Simulation summary

Crystal & System & Functional & Remark & Result \\
\hline
aluminium nitride & Be$_\text{Al}$-Zr$_\text{Al}$ pair, charge +1, spin 1/2, about C1 symmetry, nucleus: Zr with 5 N at 2.02 to 2.90 Å, part of the defect, 3.79 Å from the atom with the most spin & DD-PBE0 on HSE06 geometries & the isotropic part is numerically unsure by about 3 MHz; the isotropic part lacks core polarization & isotropic component of the ⁹¹Zr hyperfine tensor 0.27 MHz \\
charge-compensated La-doped Hf$_{0.75}$Zr$_{0.25}$O$_{2}$, space group Pbcn (No. 60), 6.25% cation-site doping, 1.56% of O sites vacant & relaxed lattice parameters and positions (zero stress), one Hf$_{23}$Zr$_{7}$La$_{2}$O$_{63}$ SQS, no configurational averaging & r²SCAN+rVV10 & - & crystal volume per cation-sublattice site 36.64 Å^3 \\